Calculations on the reaction As2(g) → As2* (adsorption of a growth species) on clean InAs(001)-(2×4)β2 (2.96 nm² supercell) with rev-vdW-DF2//r²SCAN+rVV10 (remark: not checked against measurements) yield an energy of the adsorbed system relative to the separated surface and adsorbate of -1.09 eV.
With RPBE//r²SCAN+rVV10, we obtain for the reaction InCl(g) → InCl* (adsorption of a growth species) on clean InP (001) 2×4 mixed-dimer structure (cell area 2.77 nm²) (remark: not checked against measurements) an E_adsorption (negative means bound) of -0.59 eV.